First-principles data

We ran r²SCAN+rVV10 on a short-circuited LaNiO₃(001)/HfO₂(001)/LaNiO₃(001) capacitor with a polar Pca2_1 film and NiO₂-terminated electrodes (8 cation planes thick, cubic perovskite LaNiO3 strained to fit the film, abrupt single-domain model, polarization counted from cubic fluorite, at the interface that the polarization points toward) (remark: not checked against measurements; the electrode is strained by up to 6.6%; an electrode reconstructed) and found that its areal density of contacts from the film's Hf to the electrode's Ni is 22.9 per nm², its shortest length of contacts from the film's Hf to the electrode's Ni is 2.89 Å, its mean length of contacts from the film's Hf to the electrode's Ni is 3.08 Å, its areal density of contacts from the film's Hf to the electrode's La is 7.6 per nm², its shortest length of contacts from the film's Hf to the electrode's La is 4.11 Å and its mean length of contacts from the film's Hf to the electrode's La is 4.12 Å.